DFT results

r²SCAN+rVV10 run on amine-functionalized monoclinic HfO2(001) bearing 3.8 bridging NH2 and 3.8 bridging OH groups per square nanometer, surface Hf atom (bonded to 5 O and N, and to O of the adsorbate; 1.3 Å below the adsorbate-free surface's top heavy atom) beside intact adsorbed acetic acid, at a coverage of 0.95/nm² (remark: the surface is metastable, as it has a lower form; at best metastable, as a reacted form is lower; a bond of the surface opens) finished: shortest bond length Hf-O = 2.01 Å, longest bond length Hf-O = 2.22 Å, bond length Hf-N = 2.48 Å, bond length Hf-O (to the adsorbate) = 2.13 Å